Simulation summary

Q: What does r2SCAN+rVV10 give for Cd3SeS2 [Fdd2]?
A: The S rms displacement from equilibrium along a, ⟨u_a²⟩^(1/2), at 298 K is 0.130 Å, the square root of the b-axis mean-square displacement of S at 298 K is 0.122 Å and the root mean square atomic displacement (S, ∥ c, 298 K) is 0.123 Å.

Q: What does r²SCAN give for Y2Be2SiO7 [P-421m]?
A: The root mean square atomic displacement (Y, ∥ c, 298 K) is 0.065 Å, the root mean square atomic displacement (Y, ⊥ c, 298 K) is 0.061 Å, the root mean square atomic displacement (Be, ∥ c, 298 K) is 0.066 Å, the root mean square atomic displacement (Be, ⊥ c, 298 K) is 0.071 Å, the root mean square atomic displacement (Si, ∥ c, 298 K) is 0.057 Å and the root mean square atomic displacement (Si, ⊥ c, 298 K) is 0.055 Å.

Q: What does r²SCAN give for Sr3AgPtO6 [R-3c]?
A: The root mean square atomic displacement (Ag, ∥ c, 298 K) is 0.065 Å, the root mean square atomic displacement (Ag, ⊥ c, 298 K) is 0.170 Å, the root mean square atomic displacement (Sr, ∥ c, 298 K) is 0.081 Å, the root mean square atomic displacement (Sr, ⊥ c, 298 K) is 0.081 Å, the root mean square atomic displacement (Pt, ∥ c, 298 K) is 0.055 Å and the root mean square atomic displacement (Pt, ⊥ c, 298 K) is 0.059 Å.

Q: What does r2SCAN+rVV10 give for monoclinic Ca₂SrBa₃Te₆ [No. 12]?
A: The Ba rms displacement from equilibrium along a, ⟨u_a²⟩^(1/2), at 298 K is 0.111 Å, the square root of the b-axis mean-square displacement of Ba at 298 K is 0.108 Å, the root mean square atomic displacement (Ba, ∥ c, 298 K) is 0.111 Å, the Sr rms displacement from equilibrium along a, ⟨u_a²⟩^(1/2), at 298 K is 0.109 Å, the square root of the b-axis mean-square displacement of Sr at 298 K is 0.107 Å and the root mean square atomic displacement (Sr, ∥ c, 298 K) is 0.106 Å.

Task: estimate the r2SCAN+U result for monoclinic SnCrO₄ [No. 12].
Answer: Cr rms displacement from equilibrium along a, ⟨u_a²⟩^(1/2), at 298 K 0.057 Å, square root of the b-axis mean-square displacement of Cr at 298 K 0.054 Å, root mean square atomic displacement (Cr, ∥ c, 298 K) 0.056 Å, Sn rms displacement from equilibrium along a, ⟨u_a²⟩^(1/2), at 298 K 0.059 Å, square root of the b-axis mean-square displacement of Sn at 298 K 0.058 Å and root mean square atomic displacement (Sn, ∥ c, 298 K) 0.049 Å

Q: What does r²SCAN give for monoclinic SnHgCu₂TeS₃ [No. 8]?
A: The Sn rms displacement from equilibrium along a, ⟨u_a²⟩^(1/2), at 298 K is 0.103 Å, the square root of the b-axis mean-square displacement of Sn at 298 K is 0.107 Å, the root mean square atomic displacement (Sn, ∥ c, 298 K) is 0.102 Å, the Te rms displacement from equilibrium along a, ⟨u_a²⟩^(1/2), at 298 K is 0.106 Å, the square root of the b-axis mean-square displacement of Te at 298 K is 0.116 Å and the root mean square atomic displacement (Te, ∥ c, 298 K) is 0.112 Å.

Task: estimate the r2SCAN+rVV10 result for ZrTeSeS [P21/m].
Answer: Zr rms displacement from equilibrium along a, ⟨u_a²⟩^(1/2), at 298 K 0.089 Å, square root of the b-axis mean-square displacement of Zr at 298 K 0.075 Å, root mean square atomic displacement (Zr, ∥ c, 298 K) 0.096 Å, Te rms displacement from equilibrium along a, ⟨u_a²⟩^(1/2), at 298 K 0.098 Å, square root of the b-axis mean-square displacement of Te at 298 K 0.104 Å and root mean square atomic displacement (Te, ∥ c, 298 K) 0.108 Å

Q: What does r²SCAN give for HfTiO4 [P2/c]?
A: The Hf rms displacement from equilibrium along a, ⟨u_a²⟩^(1/2), at 298 K is 0.058 Å, the square root of the b-axis mean-square displacement of Hf at 298 K is 0.058 Å, the root mean square atomic displacement (Hf, ∥ c, 298 K) is 0.058 Å, the Ti rms displacement from equilibrium along a, ⟨u_a²⟩^(1/2), at 298 K is 0.058 Å, the square root of the b-axis mean-square displacement of Ti at 298 K is 0.061 Å and the root mean square atomic displacement (Ti, ∥ c, 298 K) is 0.057 Å.

Task: estimate the r²SCAN result for PrBi2O4I [P4/mmm].
Answer: root mean square atomic displacement (I, ∥ c, 298 K) 0.132 Å and root mean square atomic displacement (I, ⊥ c, 298 K) 0.116 Å

Q: What does r²SCAN give for hexagonal GaHf₃C₂ [No. 194]?
A: The root mean square atomic displacement (Hf, ∥ c, 298 K) is 0.053 Å, the root mean square atomic displacement (Hf, ⊥ c, 298 K) is 0.050 Å, the root mean square atomic displacement (Ga, ∥ c, 298 K) is 0.059 Å, the root mean square atomic displacement (Ga, ⊥ c, 298 K) is 0.125 Å, the root mean square atomic displacement (C, ∥ c, 298 K) is 0.064 Å and the root mean square atomic displacement (C, ⊥ c, 298 K) is 0.059 Å.

Q: What does r²SCAN give for orthorhombic Al₂CaSiN₄ [No. 31]?
A: The Ca rms displacement from equilibrium along a, ⟨u_a²⟩^(1/2), at 298 K is 0.065 Å, the square root of the b-axis mean-square displacement of Ca at 298 K is 0.079 Å, the root mean square atomic displacement (Ca, ∥ c, 298 K) is 0.073 Å, the Al rms displacement from equilibrium along a, ⟨u_a²⟩^(1/2), at 298 K is 0.061 Å, the square root of the b-axis mean-square displacement of Al at 298 K is 0.060 Å and the root mean square atomic displacement (Al, ∥ c, 298 K) is 0.058 Å.

Task: estimate the r²SCAN result for orthorhombic FeLi₃N₂ [No. 72].
Answer: N rms displacement from equilibrium along a, ⟨u_a²⟩^(1/2), at 298 K 0.072 Å, square root of the b-axis mean-square displacement of N at 298 K 0.073 Å and root mean square atomic displacement (N, ∥ c, 298 K) 0.072 Å